InGaAlSb3 (P1), Cm order; HSE06 (remark: doubtful: the cells may differ in a second way, such as a distortion that only some of them made, so their differences needn't come from the stated change); electronic density of states near the Fermi level (within about 0.4 eV) 0.338 states/eV per atom
Al2 Rh2 Si1 (P3̄m1, #164); HSE06; V/N 14.6 A^3/atom